Calculated properties

Crystal  Space group  System  Method  Result  measured
SrNbVO6  P21/c  -  r²SCAN  density 4.22 g/cm³; energy above competing phases 5 meV/atom; cohesive energy 6.31 eV/atom  -
AlGa3O6  P21/c, no. 14  -  r²SCAN  density 5.42 g/cm³; cohesive energy 5.30 eV/atom  -
Ga3InS6  P-31m, no. 162  -  r2SCAN+rVV10  density 4.35 g/cm³; energy above competing phases 186 meV/atom; cohesive energy 3.64 eV/atom; states at Fermi level 0.06 per eV per atom  -
Al6CdCu2Fe5Mg2  P4/mmm, no. 123  -  r2SCAN+rVV10  density 5.55 g/cm³; energy above competing phases 54 meV/atom; cohesive energy 3.93 eV/atom; states at Fermi level 0.42 per eV per atom  -
beryllium aluminate (BeAl2O4)  Fd-3m, no. 227  -  r²SCAN  density 3.71 g/cm³; energy above competing phases 54 meV/atom; cohesive energy 6.37 eV/atom  BeAl2O4 (orthorhombic, Pnma): density 3.76 g/cm³ (theoretical density)
CaMnO4Se  R-3, no. 148  -  r2SCAN+U  density 3.70 g/cm³; energy above competing phases 85 meV/atom  -
MnGe2  I4/mcm  -  r²SCAN  density 7.29 g/cm³; energy above competing phases 172 meV/atom; cohesive energy 3.59 eV/atom; states at Fermi level 0.46 per eV per atom  -
VY2Te5  P-1, no. 2  -  r2SCAN+rVV10  density 5.98 g/cm³; energy above competing phases 117 meV/atom; cohesive energy 4.41 eV/atom; states at Fermi level 0.23 per eV per atom  -
In2HgAg5  Amm2, no. 38  -  r2SCAN+rVV10  density 10.80 g/cm³; energy above competing phases 19 meV/atom; cohesive energy 2.77 eV/atom; states at Fermi level 0.27 per eV per atom  -
Au4YP2F  P21/m, no. 11  -  r2SCAN+rVV10  density 11.11 g/cm³; energy above competing phases 265 meV/atom; cohesive energy 4.29 eV/atom; states at Fermi level 0.31 per eV per atom  -
ScSrO  Cmcm, no. 63  -  GGA-PBEsol  density 3.29 g/cm³; states at Fermi level 0.56 per eV per atom  -
MnSrGeO5  P43, no. 78  -  r2SCAN+U  density 4.82 g/cm³; energy above competing phases -25 meV/atom  -
copper(I) vanadate (Cu3VO4)  C2/c, no. 15  -  r²SCAN  density 5.55 g/cm³; energy above competing phases 27 meV/atom; cohesive energy 4.82 eV/atom  -
MoYSbO7  P-1, no. 2  -  r2SCAN+rVV10  density 5.68 g/cm³; energy above competing phases 71 meV/atom; cohesive energy 5.69 eV/atom  -
WPtCl6  P-1, no. 2  -  r2SCAN+rVV10  density 5.04 g/cm³; energy above competing phases 102 meV/atom; cohesive energy 3.68 eV/atom  -
MoSr2OS3  P-1, no. 2  -  r²SCAN  density 4.05 g/cm³; energy above competing phases 132 meV/atom; cohesive energy 4.95 eV/atom  -
Mo5Y  F-43m, no. 216  -  r²SCAN  density 8.79 g/cm³; energy above competing phases 267 meV/atom; cohesive energy 5.11 eV/atom; states at Fermi level 0.64 per eV per atom  -
CsCoO2  Fdd2  -  r2SCAN+U  density 5.18 g/cm³; energy above competing phases 27 meV/atom  -
ReWO6  Fm-3m, no. 225  non-spin-polarized  r2SCAN+U  density 7.21 g/cm³; states at Fermi level 0.161 per eV per atom  -
CaNiScO4  P-1  -  r2SCAN+U  density 4.32 g/cm³; energy above competing phases 45 meV/atom  -
Mn3TiC  P4/nmm, no. 129  -  r²SCAN  density 5.98 g/cm³; energy above competing phases 27 meV/atom; cohesive energy 4.76 eV/atom; states at Fermi level 0.41 per eV per atom  -
Fe3CrB3  Pnma, no. 62  -  r²SCAN  density 6.85 g/cm³; energy above competing phases 45 meV/atom; cohesive energy 5.41 eV/atom; states at Fermi level 0.41 per eV per atom  -
Ni6HgO7  P-3m1, no. 164  -  r2SCAN+U  density 7.82 g/cm³; energy above competing phases 18 meV/atom  -
MnSi2Bi  P4/mmm, no. 123  -  r2SCAN+rVV10  density 7.81 g/cm³; energy above competing phases 69 meV/atom; cohesive energy 4.05 eV/atom; states at Fermi level 0.28 per eV per atom  -